DFT results

Q: What does r²SCAN give for Cr3Si-type Mo3Sn?
A: The net magnetic moment is 0.00 μB per atom.

Task: estimate the B3LYP-D3(BJ) saddle energies with OrbMol vibrations in Eyring rates result for HF in the presence of O=C(O)CCl at 20000 Pa and 170 °C (remark: the pressure is the additive's, beside 1,000 Pa of HF).
Answer: helper's share of the nitride's rate 0.99, log10 of the nitride's etch rate in nm/min -0.90 and log10 of the selectivity for nitride 6.31

Task: estimate the HSE06 result for Br9Cs3Ir2 in No. 164.
Answer: computed least direct gap 1.98 eV

Task: estimate the r2SCAN ΔSCF with a full core hole result for the HO–Si(O)(O)–O–Si–CH3 surface dimer at +1% strain.
Answer: O 1s shift 1.02 eV and Si 2p shift of the right atom 1.16 eV

Q: What does r²SCAN give for Au5Sn in P-62m?
A: The formation energy is 0.00 eV per atom.
In experiments on Au5Sn (ζ′, hcp, R32), the formation enthalpy is -34.8 kJ/mol.

Task: estimate the r²SCAN result for chalcopyrite BCuS2.
Answer: volume 14.1 Å³ per atom

Task: estimate the r²SCAN result for a PdRuY2(111) slab in No. 225.
Answer: surface energy 1.45 J/m²

Q: What does HSE (25% exact exchange, 33% in cubic BN) defect energies in mass action give for BAs grown at 900 °C (anion share 0.24) with Be at a doping level of 10^18.65 cm⁻³?
A: The log10 of the holes per cm³ is 18.60, the log10 of the solubility per cm³ is 19.05 and the supersaturation is -0.191 eV.

Task: estimate the HSE06+D3 result for MoSeBr in F-43m.
Answer: computed least direct gap 1.78 eV, density 6.83 g/cm³ and energy above competing phases 20 meV/atom

Q: What does r2SCAN+rVV10 give for Cd4Ge3Se10 in No. 5?
A: The formation energy is -0.49 eV per atom.

Task: estimate the HSE06 with charged-cell correction result for WS2 grown at 1100 °C (anion share 0.75) with Nb at a doping level of 10^20.6 cm⁻³.
Answer: acceptor level 0.177 eV

Task: estimate the HSE06+D3 result for PSSi in No. 52.
Answer: formation energy -0.44 eV per atom